Simulation summary

With r2SCAN+rVV10, we obtain for a single Ti adatom on the Re(0001) surface a shortest adatom–Re bond length at the global-minimum site of 2.50 angstrom, a perpendicular height over the clean surface's highest atom, in the most favorable site of 1.93 angstrom, a q_Bader at the most stable adsorption site of 0.98 e, an abs(m_s) of the adatom from Hirshfeld partitioning, lowest-energy adsorption site of 0.89 Bohr magnetons and a relative energy of the hcp site with respect to the fcc site of 0.133 eV.